Computed values

monoclinic MnIr5 in P2/m, No. 10; r2SCAN; elastic shear modulus 195 GPa; Young modulus 484 GPa
monoclinic Nb2Te in P21/m, No. 11; r²SCAN+D4; elastic shear modulus 36 GPa; Young modulus 94 GPa
orthorhombic GdDyC4 in Cmmm, No. 65; r2SCAN; elastic shear modulus 46 GPa; Young modulus 123 GPa
AgIn3As2Se2 in P-4m2; r2SCAN; elastic shear modulus 20 GPa; Young modulus 52 GPa
orthorhombic Ni2Ge; r2SCAN; elastic shear modulus 48 GPa; Young modulus 134 GPa
tetragonal Nb3Sb in I-42m, No. 121; r2SCAN; elastic shear modulus 50 GPa; Young modulus 138 GPa
Ag2SiO3 in P212121; r2SCAN; elastic shear modulus 19 GPa; Young modulus 55 GPa
orthorhombic Ag2S in Cmcm, No. 63; r2SCAN; elastic shear modulus 9 GPa; Young modulus 26 GPa
Ba2LaNbO6 in C2/m; r2SCAN; elastic shear modulus 44 GPa; Young modulus 119 GPa
tetragonal Ti4MoC4 in I4/m, No. 87; r2SCAN; elastic shear modulus 154 GPa; Young modulus 379 GPa
trigonal Li2MnO2 in P-3m1, No. 164; r2SCAN; elastic shear modulus 59 GPa; Young modulus 151 GPa
monoclinic YTa3O9 in P21/m, No. 11; r2SCAN; elastic shear modulus 93 GPa; Young modulus 231 GPa